Computed values

MgCu<sub>2</sub>O<sub>3</sub> [Cmc2<sub>1</sub>] / AM05 / density of states within about 0.4 eV of the Fermi level: 0.902 states/eV per atom / largest spin moment on one atom: 0.000 μB; vs experiment: MgCu2O3 (Pmmn): ordered moment 0.32 μB (for Cu, very low temperature)
Rb2Li2TeSe3 [P3m1], at 0.5 GPa / GW (G0W0@PBEsol) / computed band gap: 1.68 eV